Calculated properties

With HSE06//r²SCAN+rVV10, we obtain for the removal of one surface atom as SiCl2(g) on Si(110), with one H on each top Si atom, after replacing 2.4 H per nm² by Cl (1.25 nm² cell) (remark: not checked against measurements; an upper bound) a lowest-energy removal cost among the sites examined, any ligands taken off the surface of 4.90 eV. With rev-vdW-DF2//r²SCAN+rVV10, we obtain for the removal of one surface atom as H2O(g) on rearranged form of amorphous HfO2 with F, after adsorbing 3.3 HF per nm² (1.20 nm² cell) (remark: not checked against measurements; a rebuilt layer, which a real surface needn't reach; an upper bound; one patch of a glass that a learned potential made) a lowest-energy removal cost among the sites examined, any ligands taken off the surface of 1.34 eV. Calculations on the removal of one surface atom as AlCl3(g) on aluminum (110) surface, bare before adsorption, with 4.4 × 10¹⁴ Cl atoms/cm² adsorbed (0.90 nm² slab cell) with r²SCAN+rVV10 (remark: not checked against measurements; an upper bound) yield a lowest-energy removal cost among the sites examined, any ligands taken off the surface of 1.69 eV. Calculations on the removal of one surface atom as InF3(g) on hydroxylated bixbyite In₂O₃(111) surface bearing 3.4 bridging OH/nm², after 3.4 OH/nm² were substituted by F (1.78 nm² slab cell) with r²SCAN+rVV10 (remark: not checked against measurements; an upper bound) yield a lowest-energy removal cost among the sites examined, any ligands taken off the surface of 7.75 eV. With HSE06//r²SCAN+rVV10, we obtain for the removal of one surface atom as TiCl4(g) on previously adsorbate-free (110) face of rutile-structure TiO₂ loaded with 7.8 HCl per square nanometer (1.15 nm² slab cell) (remark: not checked against measurements; a rebuilt layer, which a real surface needn't reach; an upper bound; sensitive to the slab's thickness) a lowest-energy removal cost among the sites examined, any ligands taken off the surface of 0.12 eV. With RPBE//r²SCAN+rVV10, we obtain for the removal of one surface atom as GeH2(g) on Si₀.₅Ge₀.₅(100)-(2×1) with one H per dimer atom, after adsorption of 4.9 HCl per nm² (1.23 nm² slab cell) (remark: not checked against measurements; a rebuilt layer, which a real surface needn't reach; an upper bound; one random arrangement of the alloy) a lowest-energy removal cost among the sites examined, any ligands taken off the surface of 2.42 eV. With rev-vdW-DF2//r²SCAN+rVV10, we obtain for the removal of one surface atom as ZrF4(g) on m-ZrO₂(-111), clean before modification, with 3.0 O nm⁻² converted to 2 F each (1.33 nm² slab cell) (remark: not checked against measurements; an upper bound) a lowest-energy removal cost among the sites examined, any ligands taken off the surface of 5.56 eV. With r²SCAN+rVV10, we obtain for the removal of one surface atom as RuO2F2(g) on F/O/Ru(0001) coadsorption system (7.9 F/nm² added to 1/4 ML of hcp-site O in a 2×2 pattern) (1.01 nm² slab cell) (remark: not checked against measurements; an upper bound) a lowest-energy removal cost among the sites examined, any ligands taken off the surface of 8.29 eV. With RPBE//r²SCAN+rVV10, we obtain for the removal of one surface atom as GaCl3(g) on bare GaAs(110) following chlorine adsorption, 5.9 × 10¹⁴ cm⁻² Cl added (1.35 nm² slab cell) (remark: not checked against measurements; a rebuilt layer, which a real surface needn't reach; an upper bound) a lowest-energy removal cost among the sites examined, any ligands taken off the surface of 2.54 eV. With rev-vdW-DF2//r²SCAN+rVV10, we obtain for the removal of one surface atom as PtO2(g) on platinum (111) surface, bare before adsorption, with 15.0 × 10¹⁴ O atoms/cm² adsorbed (0.80 nm² slab cell) (remark: not checked against measurements; a rebuilt layer, which a real surface needn't reach; an upper bound) a lowest-energy removal cost among the sites examined, any ligands taken off the surface of 3.75 eV. With RPBE//r²SCAN+rVV10, we obtain for the removal of one surface atom as SiH4(g) on 4H-SiC(0001), with one H on each top Si atom, after adsorbing 4.1 H per nm² (0.98 nm² cell) (remark: not checked against measurements; a rebuilt layer, which a real surface needn't reach; an upper bound; on the hexagonally stacked one of this polytype's two terraces) a lowest-energy removal cost among the sites examined, any ligands taken off the surface of 1.27 eV. With r²SCAN+rVV10, we obtain for the removal of one surface atom as WCl5(g) on tungsten (110) surface, bare before adsorption, with 10.6 × 10¹⁴ Cl atoms/cm² adsorbed (0.85 nm² slab cell) (remark: not checked against measurements; an upper bound) a lowest-energy removal cost among the sites examined, any ligands taken off the surface of 8.24 eV.